Computed values

DFT-r2SCAN gives hexagonal TiRu2 (P6_3/mmc, No. 194) a magnetic moment per atom of 0.0 μ_B/atom.

r2SCAN+rVV10 predicts that triclinic SnIrS4 (P-1, No. 2) has a magnetic moment per atom of 0.0 μ_B/atom.

DFT-r2SCAN predicts that trigonal BeTa2O6 (P321, No. 150) has a magnetic moment per atom of 0.0 μ_B/atom.

r2SCAN+rVV10 gives monoclinic Cu2OF2 (C2/c, No. 15) a magnetic moment per atom of 0.0 μ_B/atom.